First-principles data

Calculations on amorphous Sc0.7Mg0.3O1.35 on SiGe3 with r2SCAN (remark: a learned potential made the glass; this method failed its lab check) yield an insulator density of 3.499 g/cm³ and an insulator's optical permittivity of 3.841.
With r2SCAN, we obtain for a neutral calcium vacancy in orthorhombic Ca2MgPd2 (space group Immm) (Ca-rich limit) (remark: ends as Mg on Ca's site beside a vacancy of Mg) a change of net moment of 0.0 μB.
Calculations on orthorhombic AgSe3TlU (space group Cmcm) with r2SCAN+rVV10 yield a calculated band gap of 0.39 eV.
With r2SCAN shifted to the HSE06 gap, we obtain for Rb2Li2SrF7 (space group C2/m) a refractive index at 589 nm of 0.98.